First-principles data

1. AgSbH5F (I4mm): r²SCAN (remark: doubtful: the cell and its end members may not have kept one structure) mixing enthalpy with respect to Fm-3m AgSbF6 and Fm-3m AgSbH6 -12.46 meV per atom